## CsPbCl<sub>2</sub>F (Cmmm)
PBE results
remark: doubtful: the cell and its end members may not have kept one structure
CsPbF<sub>3</sub>–CsPbCl<sub>3</sub> mixing energy (Amm2 endmembers as reference): 8.572 meV per atom